When In2Pd9Y in No. 123 is calculated with r2SCAN meta-GGA, the interband imaginary permittivity ε″ at 0.5 eV is 57, the interband imaginary permittivity ε″ at 0.75 eV is 42, the interband imaginary permittivity ε″ at 1 eV is 35, the interband imaginary permittivity ε″ at 1.25 eV is 22, the interband imaginary permittivity ε″ at 1.5 eV is 25 and the interband imaginary permittivity ε″ at 2 eV is 25.

When Pd2Te in I4/mmm is calculated with r2SCAN meta-GGA, the interband imaginary permittivity ε″ at 0.5 eV is 23, the interband imaginary permittivity ε″ at 0.75 eV is 19, the interband imaginary permittivity ε″ at 1 eV is 9.8, the interband imaginary permittivity ε″ at 1.25 eV is 6.4, the interband imaginary permittivity ε″ at 1.5 eV is 13 and the interband imaginary permittivity ε″ at 2 eV is 21.

When Ca4GaIn2 in No. 166 is calculated with r2SCAN meta-GGA, the interband imaginary permittivity ε″ at 3 eV is 6.2 and the interband imaginary permittivity ε″ at 5 eV is 4.1.

When BaSrNi2P2 in P-3m1 is calculated with r2SCAN meta-GGA, the interband imaginary permittivity ε″ at 3 eV is 4.3 and the interband imaginary permittivity ε″ at 5 eV is 5.8.

When ordered Hf0.25Ti0.75Ru in No. 47 is calculated with r2SCAN meta-GGA, the interband imaginary permittivity ε″ at 3 eV is 26 and the interband imaginary permittivity ε″ at 5 eV is 15.

We ran r2SCAN meta-GGA on Hf6InMg in No. 123 and found that its interband imaginary permittivity ε″ at 0.5 eV is 74, its interband imaginary permittivity ε″ at 0.75 eV is 55, its interband imaginary permittivity ε″ at 1 eV is 56, its interband imaginary permittivity ε″ at 1.25 eV is 44, its interband imaginary permittivity ε″ at 1.5 eV is 30 and its interband imaginary permittivity ε″ at 2 eV is 23.

When Mg5Si3Sr in No. 63 is calculated with r2SCAN meta-GGA, the interband imaginary permittivity ε″ at 3 eV is 26 and the interband imaginary permittivity ε″ at 5 eV is 4.8.

We ran r2SCAN meta-GGA on In6PtSr2 in No. 164 and found that its interband imaginary permittivity ε″ at 0.5 eV is 93, its interband imaginary permittivity ε″ at 0.75 eV is 61, its interband imaginary permittivity ε″ at 1 eV is 54, its interband imaginary permittivity ε″ at 1.25 eV is 40, its interband imaginary permittivity ε″ at 1.5 eV is 26 and its interband imaginary permittivity ε″ at 2 eV is 14.